Calculated properties

HSE06 on r2SCAN geometries run on rutile GeO2 (P42/mnm) with Ta on 6.25% of the Ge sites (2.2×10²¹ cm⁻³), periodic array of neutral dopants, at the undoped r2SCAN lattice, no spin-orbit coupling (remark: not checked against measurements; other states lie between the host-like edges) finished: computed eigenvalue gap between occupied and empty bands of the doped system on the k-mesh used = 0.466 eV
r2SCAN on r2SCAN+rVV10 geometries run on Os-doped 2H-WSe₂ (P63/mmc) with 4.17% of W sites substituted (6.7×10²⁰ cm⁻³), bulk layered material, dopants in the neutral charge state, periodically repeated, pristine-host r2SCAN+rVV10 cell, C2v (mm2) point symmetry at the dopant site, without SOC (remark: not checked against measurements; other states lie between the host-like edges) finished: computed eigenvalue gap between occupied and empty bands of the doped system on the k-mesh used = 0.444 eV
r²SCAN run on monoclinic β-Ga₂O₃ (C2/m) with 4.17% of the Ga atoms replaced by V (1.6×10²¹ cm⁻³), periodic supercell, dopant charge state q = 0, site next to 6 O, undoped r2SCAN cell parameters, site point group m, SOC not included (remark: not checked against measurements; other states lie between the host-like edges) finished: computed eigenvalue gap between occupied and empty bands of the doped system on the k-mesh used = 0.760 eV
TASK on r2SCAN geometries run on F-43m SiGe containing 3.7×10²⁰ cm⁻³ of S_Si defects (1.56% of Si sites), ordered alloy phase, neutral dopant superlattice, r2SCAN cell parameters of the undoped host, -43m symmetry at the dopant, SOC excluded (remark: not checked against measurements; another form is close in energy, and other methods may prefer it; its carriers are neither clearly free nor bound) finished: computed eigenvalue gap between occupied and empty bands of the doped system on the k-mesh used = 0.076 eV
LAK on r2SCAN+rVV10 geometries run on F-doped 2H-MoTe₂ (P63/mmc) with 2.08% of Te sites substituted (5.4×10²⁰ cm⁻³), bulk layered crystal, periodic neutral dopants, undoped r2SCAN+rVV10 lattice, site symmetry m, no SOC (remark: not checked against measurements; another form is close in energy, and other methods may prefer it; other states lie between the host-like edges) finished: computed eigenvalue gap between occupied and empty bands of the doped system on the k-mesh used = 0.741 eV
HSE06 on r2SCAN geometries run on GaN (P63mc) with Sb on 2.78% of the N sites (1.2×10²¹ cm⁻³), periodic array of neutral dopants, at the undoped r2SCAN lattice, no spin-orbit coupling (remark: not checked against measurements; other states lie between the host-like edges) finished: computed eigenvalue gap between occupied and empty bands of the doped system on the k-mesh used = 1.953 eV